First-principles data

tetragonal FeSe (P4/nmm, tetragonal)
functional: r2SCAN+rVV10
remark: doubtful
density of electronic states g(E) within roughly 0.2 eV on either side of the Fermi level: 0.666 states/eV per atom
Fermi velocity averaged over the Fermi surface: 2.631 10⁵ m/s

orthorhombic CoAgSn₈ (C222, orthorhombic)
functional: optB86b-vdW
density of electronic states g(E) within roughly 0.2 eV on either side of the Fermi level: 0.473 states/eV per atom

tetragonal LiPdGa₆ (P4/mmm, tetragonal), keeping the CePdGa₆ lattice
functional: PBE
density of electronic states g(E) within roughly 0.2 eV on either side of the Fermi level: 0.311 states/eV per atom

LaPtSn (F-43m)
functional: LDA
density of electronic states g(E) within roughly 0.2 eV on either side of the Fermi level: 1.865 states/eV per atom
Fermi velocity averaged over the Fermi surface: 1.693 10⁵ m/s

trigonal Mo₂Fe₂NiSi₄ (P3m1, trigonal)
functional: MS2
density of electronic states g(E) within roughly 0.2 eV on either side of the Fermi level: 0.807 states/eV per atom

hexagonal MoRe₆Co (P-6m2, hexagonal)
functional: r2SCAN
density of electronic states g(E) within roughly 0.2 eV on either side of the Fermi level: 0.777 states/eV per atom

Zn3PAs (Cmme), at 8 GPa
functional: PBEsol
density of electronic states g(E) within roughly 0.2 eV on either side of the Fermi level: 0.173 states/eV per atom

hexagonal ZnGeN₂ (P-6m2, hexagonal)
functional: r2SCAN
density of electronic states g(E) within roughly 0.2 eV on either side of the Fermi level: 0.180 states/eV per atom
Fermi velocity averaged over the Fermi surface: 3.126 10⁵ m/s